Calculated properties

When Zn at the Cu position in Cu2GaTi (#225) (site fraction 1/16) is calculated with r2SCAN meta-GGA, the ΔE_sub is 0.48 eV.